First-principles data

r²SCAN predicts that melt-quenched amorphous SiAlOxNy (Si:Al = 80:20, O:N = 29:71) (remark: a learned potential made the glass) has a static relative permittivity of 8.463.